Calculated properties

CdCoC₄N₄Se₄ (No. 82) was studied in MACE-MPA-0 (machine-learned potential) (remark: doubtful: it relaxed to a cell whose proportions differ from the given one's by over 8%), where its mean atomic volume equals 26.1 Å³ per atom.
Within r²SCAN, V6Ni3Pt (Amm2) (at 4 GPa) is found to have a mean atomic volume of 12.3 Å³ per atom.